Simulation summary

Formula  Space group  Method  Result
Y6CuTe2  No. 189  r2SCAN+rVV10  average Y Bader charge 1.01 e; average Cu Bader charge -2.34 e; average Te Bader charge -1.86 e
KNaSe5  No. 8  r2SCAN+rVV10  electron density-of-states effective mass 0.99 mₑ; effective density of states in the conduction band at room temperature 2.5e+19 cm⁻³; energy distance from the lowest conduction band to the next 0.42 eV; effective mass of a hole (m*_h) 0.43 mₑ; density-of-states mass m_d* for holes 0.51 mₑ; valence-band effective DOS at room temperature 9.2e+18 cm⁻³
RbPbVBr6  C2  r2SCAN+U+rVV10 shifted to the HSE06 gap  calculated onset energy in excess of the band gap E_g 0.02 eV; threshold energy for direct absorption of 10 per micrometer 2.29 eV; α_dir(589 nm) 0.00 per μm; η_max of an ideal 0.5 μm thick solar cell (direct transitions only) 17.1 %
Ag2Au4Al  No. 65  r²SCAN  formation energy -0.10 eV atom⁻¹
BaSrLa2Se4  No. 10  r2SCAN+rVV10  DOS at the Fermi level 0.44 per eV per atom
HfTa5Mn6  Cmmm  r²SCAN  cell volume per atom 14.3 Å³ per atom
PtBr2Cl2  No. 65  r2SCAN+rVV10  hull distance 3 meV per atom; cohesive energy E_c 2.82 eV atom⁻¹; crystallographic density D_x 5.85 g/cm³; DFT+SOC formation energy -0.482 eV atom⁻¹
Pd8PtSb2  No. 12  r²SCAN  absorptive part of the interband relative permittivity at 3 eV 12; absorptive part of the interband relative permittivity at 5 eV 5.7
SrPdCuZn  No. 160  r²SCAN  unscreened plasma energy of the conduction electrons 5.46 eV; minimum principal-axis bare plasma energy ħω_p,min 3.08 eV; lowest plasmon energy 6.87 eV; localised surface plasmon Q factor (−ε_1/ε_2) for 633 nm light 1.3; solar-weighted absorptance of an optically thick sample 32 %; daylight transmission at 10 nm thickness 52 %
MgPd2Al9  No. 141  r²SCAN  maximum ρλ over the transport axes 24.1 ×10⁻¹⁶ Ω m²
Cu3NpCl8  No. 2  r2SCAN+rVV10  cell volume per atom 22.5 Å³ per atom
La3Cu2Zn9  No. 71  r²SCAN  lightness in the CIE L*a*b* color space 83; CIELAB a* 1; CIELAB b* 0.00; C* (CIELAB color) 1